First-principles data

| Compound | Symmetry | System | Functional | Remark | Ideal tensile strength change (σ_alloy − σ_host)/σ_host [%] |
|---|---|---|---|---|---|
| Cu | Fm-3m | ordered alloy with Ru on 1 of 16 Cu sites, Cu15Ru, no net charge, symmetry Im-3m, stretched along [110], other stresses zero | RPBE | not checked against measurements; earlier instabilities weren't tested; too small to tell from the k-mesh's error | 0.4 |
| Mo | Im-3m | ordered alloy with Nb on 1 of 16 Mo sites, neutral Mo15Nb cell of symmetry Pm-3m, in tension along [100], other stresses relaxed | DFT (PBEsol) | not checked against measurements; earlier instabilities weren't tested; too small to tell from the k-mesh's error | -0.6 |